Computed values

According to r2SCAN+rVV10 with HSE06 band edges, Co replacing Sm in CsSmSiS4 [P212121] (growth conditions most conducive to defect formation) has an E_f(q = +2, EF = E_VBM) of 0.12 eV, an E_f(q = +1, EF = E_VBM) of 1.15 eV, an E_f(q = 0, EF = E_VBM) of 1.59 eV, an E_f(q = -1, EF = E_VBM) of 3.16 eV and an E_f(q = -2, EF = E_VBM) of 6.33 eV.
At the HSE06 level, a Sb monovacancy in Sr3Al3Ge2SbO14 [P321] (remark: further charges may be stable) shows a (3+/2+) CTL above the VBM of 0.49 eV, a (3+/2+) CTL below the CBM of 4.98 eV, a (2+/+) CTL above the VBM of 0.98 eV, a (2+/+) CTL below the CBM of 4.49 eV, a (+/−) CTL above the VBM of 1.87 eV and a (+/−) CTL below the CBM of 3.60 eV.
At the r2SCAN+rVV10 with HSE06 band edges level, vanadium replacing Nb in sulvanite-type Cu3NbTe4 shows a no. of unpaired electrons for defect charge 0 of 0.00 and a no. of unpaired electrons for defect charge -1 of 1.
According to HSE06, interstitial Ti in Lu2Ti4O11 [C2/c] has a (4+/3+) CTL above the VBM of 3.32 eV, a (4+/3+) CTL below the CBM of 1.49 eV, a (3+/2+) CTL above the VBM of 3.74 eV, a (3+/2+) CTL below the CBM of 1.07 eV, a (2+/0) CTL above the VBM of 4.24 eV and a (2+/0) CTL below the CBM of 0.56 eV.